DFT results

HSE06+D3 run on SiP₂O₆F₂ (space group P3̄), -0.75% equibiaxial strain in (0001) finished: strain normal to the (0001) plane = 1.055 %
r2SCAN meta-GGA run on Ga₅AlAs₄Sb₂ (space group P3m1), -1.2% equibiaxial strain in (0001) finished: strain normal to the (0001) plane = 0.429 %
HSE06 hybrid DFT run on Sc6WO12 (space group R-3), +1.2% biaxial strain in the (0001) plane finished: strain normal to the (0001) plane = -0.837 %
r2SCAN meta-GGA run on MgPb₃S₃Se (space group R3m), +1.5% equibiaxial strain in (0001) finished: strain normal to the (0001) plane = -1.393 %
r²SCAN+rVV10 run on SbBSe (space group R3̄m), +1.5% equibiaxial strain in (0001) finished: strain normal to the (0001) plane = -0.614 %
r2SCAN meta-GGA run on calcium iridate (space group P6₃22), +1.5% equibiaxial strain in (0001) finished: strain normal to the (0001) plane = -0.813 %
r2SCAN meta-GGA run on Ga₃In₄As₄Sb₃ (space group R3m), +2% equibiaxial strain in (0001) finished: strain normal to the (0001) plane = -1.005 %
DFT (PBEsol) run on ZrSiC2 (space group P3m1), +1% biaxial strain in the (0001) plane finished: strain normal to the (0001) plane = -0.626 %
r2SCAN meta-GGA run on Cu10AlIn (space group P-62m), -2% biaxial strain in the (0001) plane finished: strain normal to the (0001) plane = 1.264 %
HSE06+D3 run on Al₆Se₅S (space group P3m1), -1.5% equibiaxial strain in (0001) finished: strain normal to the (0001) plane = 0.753 %
r2SCAN meta-GGA run on V₂TiSi₂C₅ (space group P3m1), +1% equibiaxial strain in (0001) finished: strain normal to the (0001) plane = -0.665 %
HSE06 hybrid DFT run on HgZn₃S₂Se₂ (space group R3m), +2% equibiaxial strain in (0001) finished: strain normal to the (0001) plane = -1.246 %
r²SCAN+D3(BJ) run on Sn₄S₄SeTe₃ (space group P3m1), +2% equibiaxial strain in (0001) finished: strain normal to the (0001) plane = -1.778 %
r2SCAN meta-GGA run on Ga₆NP₅ (space group P3m1), -0.5% equibiaxial strain in (0001) finished: strain normal to the (0001) plane = 0.233 %
r2SCAN meta-GGA run on B₅PAs₃Sb (space group R3m), +1% equibiaxial strain in (0001) finished: strain normal to the (0001) plane = -0.219 %
r2SCAN meta-GGA run on Hf₅Ge₃ (space group P6₃/mcm), -1.5% equibiaxial strain in (0001) finished: strain normal to the (0001) plane = 0.691 %